Formula	System	Functional	Remark	Result
Si0.5Ge0.5(100)-(2×1):H with one H per dimer atom	surface Si atom (bonded to H, Si and Ge, and to Cl of the adsorbate; 0.1 Å below the adsorbate-free surface's top heavy atom) beside reacted InCl3 (inserted into a surface Ge-Si bond), coverage 0.82 per nm²	HSE06 ΔSCF on r²SCAN+rVV10 geometries	its lab check passed, but had no case like this; one random arrangement of the alloy; other products may be lower	Si 2p3/2 binding energy (referenced to the vacuum level of the adsorbate-free surface, calibrated to one measured line) 105.24 eV; XPS chemical shift of Si 2p3/2 from the substrate component 1.24 eV
pristine β-Si3N4(0001)	surface Si atom (bonded to 3 N, and to N of the adsorbate; 0.2 Å below the adsorbate-free surface's top heavy atom; one of 2 alike) beside reacted SiMe2(NMe2)2 (split into C6H17N2Si (on N and Si) and H (on N)), coverage 0.67 per nm²	r²SCAN ΔSCF on r²SCAN+rVV10 geometries	its lab check passed, but had no case like this; the surface is metastable, as it has a lower form; other products may be lower	Si 2p3/2 binding energy (referenced to the vacuum level of the adsorbate-free surface, calibrated to one measured line) 107.52 eV; XPS chemical shift of Si 2p3/2 from the substrate component 0.71 eV; initial-state Si 2p3/2 chemical shift referenced to the substrate signal 0.74 eV; final-state component of the Si 2p3/2 CLS (referenced to the substrate line) -0.03 eV
clean Si(100)-p(2×2) with buckled dimers	surface Si atom (bonded to 3 Si, and to N of the adsorbate; 0.3 Å below the adsorbate-free surface's top heavy atom) beside intact adsorbed SiH2(NHtBu)2, coverage 0.42 per nm²	PBEsol ΔSCF on r²SCAN+rVV10 geometries	its lab check passed, but had no case like this; at best metastable, as a reacted form is lower	Si 2p3/2 binding energy (referenced to the vacuum level of the adsorbate-free surface, calibrated to one measured line) 105.05 eV; XPS chemical shift of Si 2p3/2 from the substrate component 0.71 eV
a-SiO2 functionalized with OH at 4.1 groups/nm²	Si atom (in CH5OSi; bonded to H, O and C, and to O of the surface) of the adsorbed product of the step O-SiHMe(OEt)* + H2O → O-SiHMe(OH)* + EtOH (earlier: SiHMe(OEt)2 binds at O-H and loses OEt as EtOH), coverage 0.69 per nm²	HSE06 ΔSCF on r²SCAN+rVV10 geometries	its lab check passed, but had no case like this; one small patch, and a learned potential made the glass; the surface is metastable, as it has a lower form; the product may have lower forms	Si 2p3/2 binding energy (referenced to the vacuum level of the adsorbate-free surface, calibrated to one measured line) 107.73 eV; XPS chemical shift of Si 2p3/2 from the substrate component -1.19 eV